Simulation summary

DFT-PBEsol predicts that Co3Ga2Ge in Cmmm has a polycrystalline longitudinal elastic wave velocity vl of 5.557 km s⁻¹, a polycrystalline transverse sound velocity of 2.769 km s⁻¹ and a Debye temperature derived from elastic moduli of 408.7 K.

PET-OMat-S (machine-learned potential) gives CaRuPdIn in F-43m a polycrystalline longitudinal elastic wave velocity vl of 4.345 km s⁻¹, a polycrystalline transverse sound velocity of 2.277 km s⁻¹ and a Debye temperature derived from elastic moduli of 285.9 K.

DFT-r2SCAN gives InGa2PAs2 in Cm a polycrystalline longitudinal elastic wave velocity vl of 5.003 km s⁻¹, a polycrystalline transverse sound velocity of 2.886 km s⁻¹ and a Debye temperature derived from elastic moduli of 332.5 K.

DFT-PBEsol gives ordered Ta0.5Nb0.5Mo4 in P-1 a polycrystalline longitudinal elastic wave velocity vl of 6.212 km s⁻¹, a polycrystalline transverse sound velocity of 3.307 km s⁻¹ and a Debye temperature derived from elastic moduli of 439.1 K.

DFT-PBEsol gives TaMo2N3 in Amm2 a polycrystalline longitudinal elastic wave velocity vl of 7.499 km s⁻¹, a polycrystalline transverse sound velocity of 4.209 km s⁻¹ and a Debye temperature derived from elastic moduli of 644.1 K.

PET-OMat-S (machine-learned potential) predicts that LiHfIrGe in F-43m has a polycrystalline longitudinal elastic wave velocity vl of 4.473 km s⁻¹, a polycrystalline transverse sound velocity of 2.365 km s⁻¹ and a Debye temperature derived from elastic moduli of 317.2 K.

DFT-PBEsol predicts that SrLuCuSe2S in Cmc21 has a polycrystalline longitudinal elastic wave velocity vl of 3.669 km s⁻¹, a polycrystalline transverse sound velocity of 1.901 km s⁻¹ and a Debye temperature derived from elastic moduli of 225.5 K.

DFT-PBEsol predicts that Cs2SiAsP in Ima2 has a polycrystalline longitudinal elastic wave velocity vl of 2.717 km s⁻¹, a polycrystalline transverse sound velocity of 1.441 km s⁻¹ and a Debye temperature derived from elastic moduli of 148.9 K.

DFT-PBEsol gives V8NiPd2Pt in C2/m a polycrystalline longitudinal elastic wave velocity vl of 5.721 km s⁻¹, a polycrystalline transverse sound velocity of 2.547 km s⁻¹ and a Debye temperature derived from elastic moduli of 362.3 K.

DFT-PBEsol predicts that Rb2AcYTeS3 in Pm has a polycrystalline longitudinal elastic wave velocity vl of 3.664 km s⁻¹, a polycrystalline transverse sound velocity of 2.111 km s⁻¹ and a Debye temperature derived from elastic moduli of 220.8 K.

DFT-PBEsol predicts that ZnGa2STeSe2 in P1 has a polycrystalline longitudinal elastic wave velocity vl of 3.822 km s⁻¹, a polycrystalline transverse sound velocity of 2.214 km s⁻¹ and a Debye temperature derived from elastic moduli of 252.5 K.

DFT-PBEsol gives La2Zn2Sn in Immm a polycrystalline longitudinal elastic wave velocity vl of 3.638 km s⁻¹, a polycrystalline transverse sound velocity of 1.862 km s⁻¹ and a Debye temperature derived from elastic moduli of 213.9 K.

DFT-PBEsol gives Al2BN2P in Imm2 a polycrystalline longitudinal elastic wave velocity vl of 10.22 km s⁻¹, a polycrystalline transverse sound velocity of 5.834 km s⁻¹ and a Debye temperature derived from elastic moduli of 864.6 K.

DFT-PBEsol predicts that Pd9Mg2Zn in P-3m1 has a polycrystalline longitudinal elastic wave velocity vl of 4.676 km s⁻¹, a polycrystalline transverse sound velocity of 2.103 km s⁻¹ and a Debye temperature derived from elastic moduli of 288.6 K.

DFT-PBEsol gives Nb6Mo5W in Imm2 a polycrystalline longitudinal elastic wave velocity vl of 5.798 km s⁻¹, a polycrystalline transverse sound velocity of 2.862 km s⁻¹ and a Debye temperature derived from elastic moduli of 377.4 K.

optPBE-vdW predicts that ordered BiTa0.5Nb0.5O4 in P2 has a polycrystalline longitudinal elastic wave velocity vl of 4.633 km s⁻¹, a polycrystalline transverse sound velocity of 2.460 km s⁻¹ and a Debye temperature derived from elastic moduli of 341.7 K.

PET-OMAD-S (machine-learned potential) predicts that InGaB2As3Sb in Cm has a polycrystalline longitudinal elastic wave velocity vl of 4.835 km s⁻¹, a polycrystalline transverse sound velocity of 2.687 km s⁻¹ and a Debye temperature derived from elastic moduli of 328.6 K.

DFT-PBEsol gives Y6C3SeS2 in C2/m a polycrystalline longitudinal elastic wave velocity vl of 6.341 km s⁻¹, a polycrystalline transverse sound velocity of 3.827 km s⁻¹ and a Debye temperature derived from elastic moduli of 474.2 K.

PET-OMat-S (machine-learned potential) gives CaLaAuGa in F-43m a polycrystalline longitudinal elastic wave velocity vl of 3.336 km s⁻¹, a polycrystalline transverse sound velocity of 1.692 km s⁻¹ and a Debye temperature derived from elastic moduli of 190.7 K.

DFT-PBEsol predicts that YInSi2O7 in C2 has a polycrystalline longitudinal elastic wave velocity vl of 7.072 km s⁻¹, a polycrystalline transverse sound velocity of 3.615 km s⁻¹ and a Debye temperature derived from elastic moduli of 520.0 K.

EAM (force field) gives Co5Al3 in Im-3m a polycrystalline longitudinal elastic wave velocity vl of 5.969 km s⁻¹, a polycrystalline transverse sound velocity of 2.777 km s⁻¹ and a Debye temperature derived from elastic moduli of 401.1 K.

PET-OMat-S (machine-learned potential) predicts that TaVMoCu in F-43m has a polycrystalline longitudinal elastic wave velocity vl of 4.498 km s⁻¹, a polycrystalline transverse sound velocity of 1.757 km s⁻¹ and a Debye temperature derived from elastic moduli of 240.3 K.

DFT-HSE06 gives Sr2Ag3AuAl6 in P-6m2 a polycrystalline longitudinal elastic wave velocity vl of 4.843 km s⁻¹, a polycrystalline transverse sound velocity of 2.866 km s⁻¹ and a Debye temperature derived from elastic moduli of 346.6 K.

DFT-PBEsol gives BaMgTeSe in Pm a polycrystalline longitudinal elastic wave velocity vl of 3.625 km s⁻¹, a polycrystalline transverse sound velocity of 1.939 km s⁻¹ and a Debye temperature derived from elastic moduli of 207.8 K.